## oxygen adsorbed on a Pd bilayer on Pt(111) at a strain of +2.2%
RPA (GPAW, free layers: 2, k points: 12, layers: 4) results
differential adsorption energy of oxygen on going from 1/2 to 1 monolayer: 0.22 eV

## O adsorbed on monolayer Ru on Rh(111) under +0.7% strain
HSE06 (VASP, free layers: 2, k points: 12, layers: 4) results
differential adsorption energy of oxygen on going from 1/2 to 1 monolayer: -1.84 eV

## O* on strained Hf(0001) (ε = -2%)
r²SCAN (VASP, four layers) results
differential adsorption energy of oxygen on going from 1/2 to 1 monolayer: -5.43 eV

## O adsorbed on monolayer Os on Ru(0001) under +1.3% strain
the mean of r²SCAN and BEEF-vdW results
differential adsorption energy of oxygen on going from 1/2 to 1 monolayer: -1.54 eV
ΔE for exchanging the top two layers in the presence of oxygen: -0.18 eV per atom